When CoPt (P4/nmm) is calculated with MACE-MPA-0 (machine-learned potential), the wavenumber of the lowest-lying optical phonon at the Brillouin zone centre (negative if imaginary) is 76.65 1/cm.

We ran r²SCAN on Zr₃TaNb₈ (R3m) (+0.5% biaxial strain in the (10-10) plane) and found that its DOS within ~0.4 eV of EF is 1.466 states/eV per atom, its E_strained − E_unstrained is 0.431 meV/atom and its mean in-plane stress σ∥ (positive = tensile) is 0.697 GPa.

We ran GW (G0W0 from HSE06) on Ba₄Zn₂PNAs₂ (Pm) and found that its calculated minimum vertical band gap is 1.340 eV.

We ran vdW-DF-cx on Ba2Au3Pb4As (P-4m2) and found that its formation energy is -0.43 eV atom⁻¹.

When C3BrN (P21/m) (at 8 GPa) is calculated with rev-vdW-DF2, the mean atomic volume is 13.5 Å3/atom.

We ran mTASK on ScIn₂Ga₂N₅ (Imm2) and found that its me* is 0.18 m_0.

When WGe2 (I4/mmm) (+2.4% biaxial strain in the (110) plane) is calculated with PBEsol, the mean atomic volume is 15.5 Å3/atom.

We ran r²SCAN+SOC on double perovskite La₂FeCoO₆ (R3̄) and found that its magnetization M is 0.50 μB per atom.